Within r²SCAN, C15 CaNi₂ (space group Fd3̄m, #227) is found to have a width of the energy window where the principal components of Re ε differ in sign of 0.00 eV, a CIE 1976 a,b chroma of 12, a CIE 1976 lightness (L*) of 80, a redness (a*) of -2, a CIE b* of 12 and a minimum plasma energy over polarizations of 3.30 eV.
Within r²SCAN, lanthanum indium germanide (La₂InGe₂) (space group P4/mbm, #127) is found to have a width of the energy window where the principal components of Re ε differ in sign of 0.00 eV, a CIE 1976 a,b chroma of 4, a CIE 1976 lightness (L*) of 78.5, a redness (a*) of -1, a CIE b* of 4 and a minimum plasma energy over polarizations of 2.70 eV.
Hf4N3 (space group R3m) was studied in r²SCAN, where its width of the energy window where the principal components of Re ε differ in sign equals 0.00 eV, its CIE 1976 a,b chroma equals 8, its CIE 1976 lightness (L*) equals 77, its redness (a*) equals 0.00, its CIE b* equals 8.4 and its minimum plasma energy over polarizations equals 2.08 eV.
Within r²SCAN, La2Al3Sn (space group Pmm2) is found to have a width of the energy window where the principal components of Re ε differ in sign of 0.00 eV, a CIE 1976 a,b chroma of 3, a CIE 1976 lightness (L*) of 73.4, a redness (a*) of 3, a CIE b* of -1 and a minimum plasma energy over polarizations of 2.93 eV.
Within r²SCAN, HfNiGa intermetallic (space group P6̄2m, #189) is found to have a width of the energy window where the principal components of Re ε differ in sign of 0.47 eV, a CIE 1976 a,b chroma of 1, a CIE 1976 lightness (L*) of 79, a redness (a*) of -1, a CIE b* of 1 and a minimum plasma energy over polarizations of 0.80 eV.
lithium nickel phosphide (Li₂Ni₁₂P₇) (space group P6̄, #174) was studied in r²SCAN+rVV10, where its width of the energy window where the principal components of Re ε differ in sign equals 0.00 eV, its CIE 1976 a,b chroma equals 8, its CIE 1976 lightness (L*) equals 78, its redness (a*) equals -3, its CIE b* equals 7 and its minimum plasma energy over polarizations equals 2.32 eV.
Th3In (space group Pm-3m) was studied in r²SCAN, where its width of the energy window where the principal components of Re ε differ in sign equals 0.00 eV, its CIE 1976 a,b chroma equals 0.0, its CIE 1976 lightness (L*) equals 88, its redness (a*) equals 0.00, its CIE b* equals 0.0 and its minimum plasma energy over polarizations equals 4.34 eV.
Hf₅Rh₂In₄ intermetallic (space group Pbam, #55) was studied in r²SCAN, where its width of the energy window where the principal components of Re ε differ in sign equals 0.05 eV, its CIE 1976 a,b chroma equals 3, its CIE 1976 lightness (L*) equals 79, its redness (a*) equals 0.00, its CIE b* equals 3 and its minimum plasma energy over polarizations equals 1.09 eV.
Within r²SCAN, tantalum niobium vanadium telluride (TaNb₂VTe₈) (space group R3m, #160) is found to have a width of the energy window where the principal components of Re ε differ in sign of 0.00 eV, a CIE 1976 a,b chroma of 2, a CIE 1976 lightness (L*) of 67, a redness (a*) of -1, a CIE b* of -2 and a minimum plasma energy over polarizations of 0.32 eV.
scandium bismuth arsenide (Sc₂BiAs) (space group R3̄m, #166) was studied in r²SCAN+rVV10, where its width of the energy window where the principal components of Re ε differ in sign equals 0.00 eV, its CIE 1976 a,b chroma equals 6, its CIE 1976 lightness (L*) equals 71, its redness (a*) equals 0.00, its CIE b* equals -6 and its minimum plasma energy over polarizations equals 2.61 eV.
Mn₃Al₁₀ intermetallic (space group P6₃/mmc, #194) was studied in r²SCAN, where its width of the energy window where the principal components of Re ε differ in sign equals 0.00 eV, its CIE 1976 a,b chroma equals 1, its CIE 1976 lightness (L*) equals 81, its redness (a*) equals 0.00, its CIE b* equals 1 and its minimum plasma energy over polarizations equals 2.05 eV.
Within r²SCAN, Sc₃SiTe₂ (space group P3̄m1, #164) is found to have a width of the energy window where the principal components of Re ε differ in sign of 0.00 eV, a CIE 1976 a,b chroma of 2, a CIE 1976 lightness (L*) of 69, a redness (a*) of 1, a CIE b* of 2 and a minimum plasma energy over polarizations of 3.40 eV.